With LAK on r2SCAN geometries, we obtain for a Zn atom (bonded to 4 O; 2.48 Å from the defect) at an O vacancy holding one H (charge +1; as H on metal; the missing O was bonded to 1 Ga and 2 Zn; nearest metals Zn at 2.1 Å, Ga at 2.2 Å, Zn at 2.5 Å, Zn at 3.3 Å and Ga at 3.8 Å) in amorphous InGaZnO4 with a low mass density of 5.53 g cm⁻³ (remark: such values missed their lab check; a learned potential made the glass; includes a lasting rearrangement of the glass) a ⁶⁷Zn quadrupolar coupling constant C_Q of -26.2 MHz.